rhombohedral Co3Ni4Pd in #166, (11-20) slab; r2SCAN; work function Φ 4.54 eV
tetragonal Cr3Ge in #123, (1 0 1) slab; r2SCAN; work function Φ 3.94 eV
tetragonal Y3SiH4 in #123, (1 0 1) slab; r2SCAN; work function Φ 2.99 eV
hexagonal Hf4FeC3 in #194, (10-10) slab; r2SCAN; work function Φ 3.48 eV
hexagonal Y2ScBi2Te in #194, (10-12) slab; r2SCAN; work function Φ 2.90 eV
orthorhombic Y2Rh3AuHg2 in #65, (1 1 0) slab; r2SCAN+rVV10; work function Φ 4.32 eV
Mn4Ge in C2/m, (20-1) surface; r2SCAN; work function Φ 4.29 eV
MnNbN in P4/nmm, (001) surface; PBEsol; work function Φ 3.21 eV
tetragonal CuMnN in #123, (1 1 0) slab; r2SCAN; work function Φ 4.16 eV
monoclinic Pd8AuAl2 in #12, (4 0 -3) slab; r2SCAN; work function Φ 4.88 eV
monoclinic Zr4IrSi4 in #12, (1 0 -1) slab; r2SCAN; work function Φ 3.70 eV
PdIn in P213, (210) surface; PBEsol; work function Φ 4.38 eV
trigonal MnRhGa in #156, (11-20) slab; r2SCAN; work function Φ 4.55 eV
Zr3O in Imma, (121) surface; r2SCAN; work function Φ 3.23 eV
YCoAl4 in Cmcm, (021) surface, no spin; r2SCAN; work function Φ 3.72 eV
rhombohedral Fe7CoRh6 in #148, (02-21) slab; r2SCAN; work function Φ 4.25 eV